DFT results

- Sc2BiSbO8 (Cmmm), (010) surface, 6.9 Å film: HISS (remark: doubtful: it includes the strain energy of another functional's geometry) surface formation energy 0.66 J m⁻²
- trigonal BiIr₂O₆ (112̄0) surface (P3̄1m, trigonal), 7.9 Å film: GGA-PBEsol (remark: not the ground state) magnetization M 0.06 μB/atom
- cubic AgIrScZr (F4̄3m, cubic), neutral zirconium-site vacancy (V_Zr), 32-atom cell: r²SCAN average outward relaxation of the first-neighbor shell around the defect -0.435 angstrom, maximum host-atom displacement 1.039 angstrom
- orthorhombic B₂Fe₅ (Cmmm, orthorhombic): AM05 magnetization M 1.53 μB/atom
- Ge₃O₈Zn₂, slab cut parallel to the (100) plane, about 10 Å thick (on the ordered crystal's own axes), with Cd for the outermost Zn: r²SCAN electron affinity (EA) 2.63 eV
- SrPb2Te3 (P-3m1), (11-20) surface, 9.2 Å film: sX-LDA ionization energy 5.00 eV
- ilmenite-type MgGeO3 (R-3): SCAN effective mass of electrons 0.35 m_0
- monoclinic MoReS₄ (C2/m, monoclinic), 2D sheet, 1 layer: PBEsol+DMFT largest long-lived d-shell local moment in the paramagnetic state 0.077 μB, largest instantaneous d-shell magnetic moment 1.731 μB, effective mass enhancement 1.043
- orthorhombic InSbO₄ (indium antimonate) (Cmmm, orthorhombic): r²SCAN (remark: doubtful) theoretical VBM–CBM gap 1.33 eV
- Sn2Ni4SeS5 (Cm): rev-vdW-DF2 (remark: doubtful: it includes the strain energy of another functional's geometry) formation energy -0.45 eV atom⁻¹
- tetragonal CoFe₂ (110) surface (I4/mmm, tetragonal), 7.9 Å film: GGA-PBEsol WF 4.92 eV
- trigonal Al₄C₄RhTi₇ (P3̄m1, trigonal), middle pair: MS-PBEl (remark: doubtful: it includes the strain energy of another functional's geometry) E_int of the pair (< 0 for attraction) -0.385 eV
- cubic PdSc₂ (Fd3̄m, cubic), scandium-site hafnium (Hf_Sc) (14-fold site), 1 in 16: r²SCAN (remark: doubtful) mean dopant–neighbour distance over the 2 closest atoms 2.775 angstrom
- triclinic Mg₄S₁₀SeTe (P1̄, triclinic): HSE (remark: doubtful: it includes the strain energy of another functional's geometry) formation energy -0.50 eV atom⁻¹
- Mg3Ni5O8 (R-3m), Cr substituting for Ni (site 1 of 3), 1 in 10: r²SCAN (remark: not the ground state) lattice parameter along the a axis 5.939 angstrom, c-axis length 14.46 angstrom, mean dopant–neighbour distance over the 6 closest atoms 2.019 angstrom, volume change per atom 0.328 %
- triclinic GeSe₃Tl₂ (P1̄, triclinic), germanium-site vanadium, 1 in 6: optPBE-vdW total magnetic moment per cell 0.999 μB, largest on-site spin moment 0.924 μB